{"formula": "decomposition of surface-bound cyclo[C(CH(CH3)2)CHCC(CH3)(O)CHCH] to adsorbed cyclo[C(CH(CH2)(CH3))CHCC(CH3)(O)CHCH] and adsorbed H over Ru(10-15)", "xc": "harmonic transition-state theory on rev-vdW-DF2", "remark": "this method missed its lab check on barriers", "log10 of the forward rate coefficient in s⁻¹ at 200 °C": 10.5, "log10 of the forward rate coefficient in s⁻¹ at 300 °C": 10.9, "log10 of the forward rate coefficient in s⁻¹ at 400 °C": 11.2, "log10 of the site-normalized backward rate constant in s⁻¹ at unit coverages, 300 °C": 6.5}
{"formula": "γ-indium monoselenide", "sg": "R3m", "case": "B_Se, on the 3a site with 3 In neighbours at a mean 2.65 Å", "xc": "HSE06", "minimum B–In interatomic distance in charge state 0 [Å]": 2.25, "off-center distance of the B dopant, charge state 0 [Å]": 1.55, "minimum B–In interatomic distance in charge state -1 [Å]": 2.22, "off-center distance of the B dopant, charge state -1 [Å]": 1.43}
{"formula": "strontium and molybdenum co-doped ZrO2, monoclinic P21/c polymorph, 3.12% and 3.12% of cation sites respectively", "case": "stress-free, one quasi-random Zr30SrMoO64 cell", "xc": "r²SCAN+rVV10", "β [deg]": 98.9, "V per cation [Å^3]": 35.13}
{"formula": "missing O atom near the interface of amorphous Al2O3 with amorphous InGaZnO4", "case": "2.4 Å into the amorphous InGaZnO4 from interface 1, total charge 0, reaction: the O vacancy + H2 → 2 H on its cations", "xc": "HISS", "remark": "one path at one site in one model; not checked against measurements", "apparent activation energy relative to the separated neutral site and gas-phase H2 [eV]": 1.12, "energy change from the isolated neutral site and gaseous H2 to the final state [eV]": -0.58}
{"formula": "amorphous Si3N4 film surface with NH2 and NH site densities of 4.3 and 4.3 nm⁻², respectively", "case": "reaction [C5H7O2]* + Ru(chd)(CO)3 → [C5H7O2]Ru(chd)(CO)2* + CO (Ru(chd)(CO)3 = tricarbonyl(1,3-cyclohexadiene)ruthenium) at a full inhibitor layer of acetylacetone (enol) (bound by Hacac + NH2* → C5H7O2* + NH3; 3.4 per nm²), less one molecule per cell,, 1.16 nm² cell", "xc": "rev-vdW-DF2//r²SCAN+rVV10", "remark": "not checked against measurements; a lower path may exist; from a constrained structure, not a true saddle; its edge-sharing tetrahedra may be unusually reactive; one patch of a glass that a learned potential made; the slab has a lower form", "ΔETS (vs. separated reactants) [eV]": 1.20, "activation barrier from the adsorbed state [eV]": 1.88}
{"formula": "Si(100) (2×1) reconstructed surface with every dimer atom capped by one H", "case": "reaction Si-H* + SiH3Cl → Si-Cl* + SiH4, 1.18 nm² cell, gas at 10 Pa", "xc": "transition-state theory on rev-vdW-DF2//r²SCAN+rVV10", "remark": "this method missed its lab check on sticking probabilities", "base-10 logarithm of the per-site net rate in s⁻¹ at 150 °C, assuming no competing reactions": -15.0, "base-10 logarithm of the per-site net rate in s⁻¹ at 250 °C, assuming no competing reactions": -11.8, "base-10 logarithm of the per-site net rate in s⁻¹ at 350 °C, assuming no competing reactions": -9.6, "base-10 logarithm of the per-site net rate in s⁻¹ at 450 °C, assuming no competing reactions": -8.0}
{"formula": "Al(CH3)3I/Mo(321) adsorption system", "xc": "optB88-vdW//rev-vdW-DF2", "remark": "the same calculation in rev-vdW-DF2 missed its lab check; some starts fell apart, so it may be short-lived", "E_f (vs. Al(s), CH4(g), HI(g), H2(g)) [eV]": -1.89}
{"formula": "fluorinated monoclinic HfO2(-111), with 18.3 F per nm²", "case": "surface Hf atom (bonded to 4 F and 4 O; 2.3 Å below the adsorbate-free surface's top heavy atom) beside intact adsorbed iPrOH, coverage 0.76 per nm²", "xc": "r²SCAN+rVV10", "remark": "the surface is metastable, as it has a lower form; a bond of the surface opens", "shortest Hf–F bond [Å]": 1.94, "largest bond length d(Hf–F) [Å]": 2.22, "shortest Hf–O bond [Å]": 2.08, "largest bond length d(Hf–O) [Å]": 2.36}
{"formula": "organosilicate glass (SiCOH) with CH3/Si = 1 (Si22C22O33H66 model)", "case": "reaction Si-CH3 + HCl → Si-Cl + CH4 of one molecule with one Si-CH3 bond, at one 1.84 Å bond picked as typical, with the attacked Si bonded to 3 O and 1 C, and the leaving C to 3 H and 1 Si at angles of 109°, 112° and 112° to the bond, in the product", "xc": "r²SCAN+rVV10", "remark": "the glass is a bond-switching model", "distance between the attacked Si and the Cl of the molecule [Å]": 2.04}
{"formula": "gas-phase reaction AlH(CH3)Cl → Al(CH3)Cl + H", "xc": "ωB97M(2)//PBE0-D3(BJ)", "remark": "not checked against measurements", "enthalpy of reaction at 298 K [kJ/mol]": 353.8}
{"formula": "Si–H oxidation reaction between Si(OH)2F-H and H2O2 in water", "case": "3 further explicit waters, etchant at 1 mol/L, an alternative to the lowest path found, multistep oxidation", "xc": "PBE0-D3(BJ)/SMD//B3LYP-D4", "remark": "this method missed its lab check", "overall free-energy barrier ΔG‡ (25 °C, largest climb from the reactants or any earlier minimum) [kJ/mol]": 90.9}
{"formula": "a-In–Ga–Zn–O with cation ratio In:Ga:Zn = 5:1:6", "case": "O atom (bonded to 1 In and 3 Zn; 3.86 Å from the defect) at interstitial H (charge -1; as H on metal; nearest metals Zn at 1.9 Å, In at 2.0 Å, In at 2.2 Å, Zn at 3.2 Å and Ga at 3.3 Å)", "xc": "r²SCAN", "remark": "such values missed their lab check; a learned potential made the glass; usually not the lowest form at this charge", "C_Q(¹⁷O) [MHz]": -2.56, "EFG tensor asymmetry": 0.48}
{"formula": "α-cristobalite SiO2(101) with 4.9 single silanols per nm²", "case": "reaction O-H* + PO(OMe)3 → O-PO(OMe)2* + MeOH (first ligand exchange), 1.63 nm² cell", "xc": "transition-state theory on HSE06-D3(BJ)//r²SCAN+rVV10", "remark": "r2SCAN+rVV10 missed its lab check on barriers", "log10 of the rate coefficient in s⁻¹ for crossing the barrier out of the adsorbed state at 400 °C": -3.1}
{"formula": "N on S's site in free-standing monolayer 2H-MoS2", "xc": "HSE06", "remark": "such sites, shapes and spins missed their lab check", "total magnetic moment (spin only) in charge state +1 [μ_B]": 0.0, "dNN(N–Mo), q = +1 [Å]": 1.96, "Bader charge of N for the defect in charge state +1 [e]": -1.11, "total magnetic moment (spin only) in charge state 0 [μ_B]": 1, "dNN(N–Mo), q = 0 [Å]": 1.99, "Bader charge of N for the defect in charge state 0 [e]": -1.10}
{"formula": "layered hexagonal (held flat) GaN with Sc on 41.7% of the cation sites", "case": "stress-free, one quasi-random Ga28Sc20N48 cell", "xc": "r²SCAN", "remark": "not checked against measurements", "energy difference from the wurtzite phase, E − E_wurtzite [meV per formula unit]": 147.6}
{"formula": "amorphous indium-zinc oxide (1:3 In:Zn)", "case": "O atom (neighbours Zn at 1.88 Å (which has 3 O), Zn at 1.95 Å (4 O), Zn at 1.99 Å (4 O), Zn at 2.00 Å (4 O); 3.8 Å from the defect) at an O vacancy holding one H (charge -1; as H on metal; the missing O was bonded to 3 In and 1 Zn; nearest metals In at 1.7 Å, Zn at 2.0 Å, Zn at 2.2 Å, Zn at 2.7 Å and Zn at 3.0 Å)", "xc": "HSE06 on r²SCAN geometries", "remark": "such values missed their lab check; a learned potential made the glass; it may ionize in a larger cell; metals trap two of the electrons, and in HSE06 such forms are almost never as stable as charge +1", "C_Q(¹⁷O) [MHz]": 3.44, "EFG tensor asymmetry": 0.13}